Computed values

crystal & symmetry & system & theory & remark & result \\
\hline
diamond (C) & - & Be on a lattice site (Be$_{C}$), -1 charge state, S = 1/2, near-C3v symmetry & HSE06 & - & net spin on all the Be atoms 0.11 electrons; net spin on all the C atoms 0.89 electrons \\
an O vacancy near the interface of amorphous SiO2 on β-Ga2O3(010) & - & 2.4 Å into the β-Ga2O3 from interface 1, at a site bonded to 4 Ga, Fermi level at the VBM of β-Ga2O3, against O2 molecules & r²SCAN & one site in one model; not checked against measurements & formation energy (charge +2) -0.63 eV; formation energy (charge +1) 2.12 eV; formation energy (charge 0) 4.21 eV \\
uncovered (100) face of Si$_{0.5}$Ge$_{0.5}$, reconstructed into asymmetric dimers with primitive (2×2) periodicity & - & Mo atom (in C5MoO5; bonded to 5 C, and to Si and Ge of the surface) of reacted Mo(CO)6 (split into C5MoO5 (on Ge and Si) and CO (on Si)), at a coverage of 0.82/nm² & PBEsol ΔSCF on r2SCAN+rVV10 geometries & its lab check passed, but had no case like this; one random arrangement of the alloy; its calibration, in a metal, may not carry over; other products may be lower; less sure for a transition metal in a compound & core-level Mo 3d5/2 binding energy (from the vacuum level of the adsorbate-free surface, calibrated to one measured line) 233.06 eV \\
amorphous oxide of Ga and Zn in the atomic ratio 1:5 & - & Ga atom (bonded to 4 O; 3.13 Å from the defect) at an O vacancy (charge +2; the missing O was bonded to 1 Ga and 2 Zn; nearest metals Zn at 2.2 Å, Zn at 2.3 Å, Ga at 2.7 Å, Ga at 3.1 Å and Zn at 3.3 Å) & r²SCAN & such values missed their lab check; a learned potential made the glass; includes a lasting rearrangement of the glass & quadrupole coupling C_Q of ⁷¹Ga -10.1 MHz; field-gradient asymmetry η 0.77 \\
Al$_{2}$Pt & Fm$\bar{3}$m & migration of the Br interstitial, ground state Br on a Pt site with the Pt atom pushed out, 1 bar each of HBr and H$_{2}$, dilute limit, no compound formation & PBEsol + harmonic transition-state theory on rescaled r2SCAN geometries and vibrations & not checked against measurements; the lowest interstitial has a host atom off its site, which may take a high barrier to reach; in the undisturbed crystal it would dissolve less, bind to vacancies much more strongly and perhaps move faster; one saddle of the network is mostly a move of host atoms, with an assumed prefactor; reaching this path from the most stable site may cost more & log10 of the permeability in atoms/(m s) (100 °C) -34.6; log10 of the permeability in atoms/(m s) (400 °C) -11.2; log10 of the permeability in atoms/(m s) (800 °C) -0.2 \\
Al$_{7}$ScN$_{8}$ & Cm & substitutional Ca on the Al site (Ca$_{Al}$), ordered alloy, Wyckoff position 2a, coordinated by 4 N at an average distance of 1.91 Å & HSE06 & the host's gap may be too narrow; not checked against measurements & transition level above valence band (+1/0) 0.45 eV; transition level below conduction band (+1/0) 4.90 eV; transition level above valence band (0/-1) 1.04 eV; transition level below conduction band (0/-1) 4.31 eV \\
V_O in amorphous In-Ga-Zn-O (In:Ga:Zn = 2:1:1 at. ratio) & - & structure 4, 171 atoms per cell & r2SCAN + transition-state theory & a learned potential made the glass; not checked against measurements; corrected for the glass's own relaxation & log10 of the defect's diffusivity in cm²/s (at 100 °C, Fermi level at the conduction band minimum, with trapping at charge 0) -17.0; log10 of the defect's diffusivity in cm²/s (at 200 °C, Fermi level at the conduction band minimum, with trapping at charge 0) -13.8; log10 of the defect's diffusivity in cm²/s (at 300 °C, Fermi level at the conduction band minimum, with trapping at charge 0) -11.7; log10 of the defect's diffusivity in cm²/s (at 400 °C, Fermi level at the conduction band minimum, with trapping at charge 0) -10.3 \\
CoSi$_{2}$ & Fm$\bar{3}$m & F randomly substituted for Co, 12.1 defects per 100 lattice sites, i.e. 36% of the Co sublattice & PBEsol & the lattice partly rebuilt itself on relaxing; a cell changed shape, which a film might not allow & shortest distance from F to the nearest F 2.29 Å; shortest distance from F to the nearest Co 2.55 Å; shortest distance from F to the nearest Si 1.66 Å; shortest distance from Co to the nearest Co 3.38 Å; shortest distance from Co to the nearest Si 2.15 Å; shortest distance from Si to the nearest Si 2.28 Å \\
(101)-oriented alpha-cristobalite SiO$_{2}$ with 4.9 Q3 Si-OH surface sites per nm² & - & band of the O-H stretch of weakly hydrogen-bonded OH bonded to Si (one mode per cell) at the reacting site before the step O-MoCl4* + SiH4 → O-MoHCl3* + SiH3Cl (earlier: MoCl5 binds at O-H and loses Cl as HCl), computational cell 1.6 nm² in area & PBEsol & not checked against measurements & infrared intensity (per cell, field normal to the surface) 210 km/mol \\
InP & - & migration of the Cr interstitial, path: the lowest for long-range travel, charge +1 & r²SCAN & - & migration barrier 0.78 eV \\
GaAs & - & substitutional Cr on the Ga site (Cr$_{Ga}$), charge 0, spin 3/2, about C3v symmetry, nucleus: As with 4 Ga at 2.45 Å, 6.14 Å from the atom with the most spin, mean of 3 alike & r2SCAN on HSE06 geometries & - & quadrupole coupling eQVzz/h of ⁷⁵As -3.32 MHz; net spin on the atom (in its Voronoi cell) 0.003 electrons \\
NbC & Fm$\bar{3}$m & Zn at an interstitial site (Zn$_{i}$) & r²SCAN & - & Bader charge of Zn 0.49 e; magnetic moment of Zn 0 μB; relaxation volume 17.3 Å³; shortest Zn-C distance 1.98 Å; shortest Zn-Nb distance 2.33 Å \\
WC & P$\bar{6}$m2 & migration of the P interstitial, at the energy minimum P displaces one C atom and sits on its lattice site & PBEsol on rescaled r2SCAN geometries & not checked against measurements; the small cell strains the interstitial, raising its energy; the small cell strains the saddle, raising its energy; one hop wasn't confirmed by a DFT saddle, so a barrier may be higher & migration barrier for diffusion in three dimensions (without zero-point energy) 4.66 eV; migration barrier for diffusion in three dimensions (with zero-point energy from r2SCAN) 4.65 eV \\
Rh & Fm$\bar{3}$m & substitutional-interstitial Mn-O pair (Mn on the Rh site), supercell of 108 sites, pair distance 3.18 Å, 2 shared host neighbours, O with 4 neighbouring Rh & RPBE on rescaled r2SCAN geometries & not checked against measurements & binding energy (positive if they attract) -0.005 eV \\
amorphous In-Zn oxide (In:Zn = 2:1) & - & O atom (bonded to 2 In and 2 Zn; 2.92 Å from the defect) at an O vacancy (charge +2; the missing O was bonded to 4 In; nearest metals In at 2.4 Å, In at 2.4 Å, In at 2.7 Å, In at 2.9 Å and Zn at 3.6 Å) & HSE06 on r2SCAN geometries & such values missed their lab check; a learned potential made the glass & quadrupole coupling C_Q of ¹⁷O 4.32 MHz \\
Ir & Fm$\bar{3}$m & W randomly substituted for Ir, N$_{defects}$/N$_{sites}$ = 2.9/100, static ions, directional average & PBEsol + Kubo-Greenwood & spin-orbit coupling, which is left out, would probably raise it & residual resistivity 5.9 μΩ cm; residual resistivity per defect concentration 2.0 μΩ cm per % of sites \\
a-In–Ga–Zn–O with cation ratio In:Ga:Zn = 2:3:1 & - & O atom (bonded to 2 In, 1 Ga and 1 Zn; to 1 In, 2 Ga and 1 Zn without the defect; 1.94 Å from the defect) at an O vacancy (charge +2; the missing O was bonded to 2 In and 1 Ga; nearest metals In at 1.7 Å, Ga at 2.1 Å, In at 2.5 Å, Ga at 2.8 Å and Zn at 3.0 Å) & r²SCAN & such values missed their lab check; a learned potential made the glass; includes a lasting rearrangement of the glass & quadrupole coupling C_Q of ¹⁷O 3.89 MHz; field-gradient asymmetry η 0.42 \\
GaN & - & substitutional Sb on the Ga site (Sb$_{Ga}$), 1×10²⁰ defects per cm³ in the +1 charge state, 1 unpaired spin each, without phonon-carrier scattering, isotropic average & PBEsol (partly with r2SCAN force constants) + T-matrix and Boltzmann transport & the same calculation in r2SCAN missed its lab check on dopants that give free carriers; the defect's scattering is probably a little low; leaves out scattering by the defect's spin or reorientation & lattice thermal conductivity at 200 K 102 W/(m K); lattice thermal conductivity at 400 K 66.6 W/(m K); lattice thermal conductivity at 600 K 50.4 W/(m K) \\
Pd2Si & P-62m & dissolved W, rich limits set by the pure elements or spontaneous vacancies, ignoring other compounds & PBEsol on r2SCAN geometries & not checked against measurements; a lower, disordered structure isn't counted; this route is in doubt & equilibrium activation energy of diffusion as an interstitial, from its most stable site (Pd-rich) 3.47 eV; equilibrium activation energy of diffusion as an interstitial, from its most stable site (Si-rich) 3.67 eV \\
atomic N adsorbed on β-Si3N4(0001) with 6.0 Si-H and 6.0 NH per nm² & - & coverage 0.67 per nm², reacted: NH (with H from the surface, on Si) & r2SCAN+rVV10 & not checked against measurements; other products may be lower & reactive adsorption energy from the gas (negative if exothermic) -3.95 eV \\
amorphous oxide of In and Ga in the atomic ratio 3:1 & - & O atom (bonded to 2 In and 1 Ga; 3.65 Å from the defect) at an O vacancy (charge 0; the missing O was bonded to 4 In; nearest metals In at 1.7 Å, In at 2.2 Å, In at 2.4 Å, In at 2.8 Å and In at 3.3 Å) & LAK on r2SCAN geometries & such values missed their lab check; a learned potential made the glass; it may ionize in a larger cell & quadrupole coupling C_Q of ¹⁷O 4.99 MHz \\
Si dangling bond (backed by one Ge, one O and one Si) near the interface of HfO$_{2}$/SiO$_{2}$ on Si$_{0.75}$Ge$_{0.25}$(001) strained to Si & - & 0.6 Å into the Si0.75Ge0.25 from interface 1, the upper (001) face of Si0.75Ge0.25 against SiO2, total charge 0, reaction: Si• + H2O → Si-OH + H & RPBE & one path at one site in one model; the released atom ends up bonded, not free; an end point may not be fully relaxed; the path dips below its start; not checked against measurements & energy of the initial state relative to the neutral dangling bond alone and H2O in the gas 0.52 eV \\
Rh self-diffusion along the coincidence interface of Rh(111) with Si-terminated 3C-SiC(111) & - & matched at 4:3 surface cells, rotated by 30°, SiC strained by 0.7% and 0.7% & RPBE & the same calculation in r2SCAN missed its lab check; an idealized interface; may depend on the cell's width & migration barrier of the Rh self-interstitial (along [-101]) 0.98 eV; migration barrier of the Rh self-interstitial (along [1-21]) 0.98 eV \\
amorphous In-Ga-Zn oxide (In:Ga:Zn = 4:1:1) & - & O atom (bonded to 3 In and 1 Ga; 3.29 Å from the defect) at an O vacancy holding one H (charge +1; as H on metal; the missing O was bonded to 3 In and 1 Zn; nearest metals In at 2.2 Å, In at 2.3 Å, Zn at 2.5 Å, In at 2.6 Å and Ga at 3.3 Å) & HSE06 on r2SCAN geometries & such values missed their lab check; a learned potential made the glass; the sign means little, as η is near 1 & quadrupole coupling C_Q of ¹⁷O 2.18 MHz \\
clean AlN(10$\bar{1}$0) surface & - & ordered monolayer of the carboxylic acid C12H24O3 (R-COOH → RCOO* + H*, R = 11-hydroxyundecyl, H* on a surface anion) & BEEF-vdW on rev-vdW-DF2 geometries & not checked against measurements; a small difference, which magnifies errors & reaction energy per added molecule (on going from 2.59 to 3.24 per nm², negative if favourable) -5.5 eV; reaction energy per added molecule (on going from 3.24 to 4.32 per nm², negative if favourable) -2.8 eV \\
the gas-phase protolysis MoCl4F + HF → MoCl3F2 + HCl & - & - & transition-state theory with Eckart tunneling on r2SCAN-D4//ωB97X-D3(BJ) & the same calculation in ωB97M-V missed its lab check on rates & log10 of the rate constant in cm³ molecule⁻¹ s⁻¹ (100 °C, high-pressure limit) -13.1; log10 of the rate constant in cm³ molecule⁻¹ s⁻¹ (200 °C, high-pressure limit) -13.1; log10 of the rate constant in cm³ molecule⁻¹ s⁻¹ (300 °C, high-pressure limit) -13.0; log10 of the rate constant in cm³ molecule⁻¹ s⁻¹ (400 °C, high-pressure limit) -13.0 \\
reaction Al(CH3CH(CH2)CH3)3* → Al(CH3CH(CH2)CH3)2* + CH3CH(CH2)CH3* on Al-terminated RuAl(100) precovered with 1.2 dmbd per nm² & - & 1.61 nm² cell, dmbd: 2,3-dimethylbutadiene & rev-vdW-DF2 & this method missed its lab check on clean surfaces' barriers; the clean surface was searched harder than the layer; it binds differently on the clean surface & energy of the transition state less that on the clean surface, both relative to the gas 1.00 eV \\
ligand-exchange pathway from WH$_{3}$Cl$_{3}$ + AlH$_{3}$ to WH$_{4}$Cl$_{2}$ + AlH$_{2}$Cl in the gas phase & - & - & PW6B95-D3(BJ)//ωB97X-D3(BJ) & not checked against measurements & reaction enthalpy at 298 K -52.5 kJ/mol \\
As$_{2}$Se$_{3}$ & C2/m & substitutional B on the Se site (B$_{Se}$), Wyckoff position 4i, 3-fold coordinated by As, average bond length 2.64 Å & r2SCAN+rVV10 & - & distance from the B atom to its nearest neighbour, As (charge +3) 2.02 Å; displacement of the B atom from the lattice site (charge +3) 2.39 Å; distance from the B atom to its nearest neighbour, Se (charge +1) 2.04 Å; displacement of the B atom from the lattice site (charge +1) 2.03 Å; distance from the B atom to its nearest neighbour, As (charge -3) 2.10 Å; displacement of the B atom from the lattice site (charge -3) 0.32 Å \\
gaseous TaCl3(OiPr)2 & - & name: trichlorodiisopropoxotantalum & ωB97M-V//ωB97X-D3(BJ) & - & change in the cation's energy on relaxing from the neutral's geometry -1.20 eV; change in the anion's energy on relaxing from the neutral's geometry -0.44 eV \\
reaction Zr(CH3O)(MeCp)2(CH2)* → Zr(CH3O)(MeCp)2* + CH2* on Si-terminated ZrSi2(021) (axes c < a < b) & - & - & harmonic transition-state theory on r2SCAN+rVV10//rev-vdW-DF2 & the same calculation in rev-vdW-DF2 missed its lab check on barriers & log10 of the forward rate constant in s⁻¹ (200 °C) 5.0; log10 of the forward rate constant in s⁻¹ (300 °C) 6.3; log10 of the forward rate constant in s⁻¹ (400 °C) 7.2; log10 of the backward rate constant in s⁻¹ (300 °C, per site at unit coverages) 6.9 \\
tetragonal P42/nmc Hf$_{0.5}$Zr$_{0.5}$O$_{2}$ with Y and P substituting 3.12% and 3.12% of the cations, respectively & - & fully relaxed, single Hf$_{15}$Zr$_{15}$YPO$_{64}$ SQS & r2SCAN+rVV10 & not checked against measurements & shortest edge of the pseudocubic cell 5.070 Å; middle edge of the pseudocubic cell 5.075 Å; longest edge of the pseudocubic cell 5.186 Å \\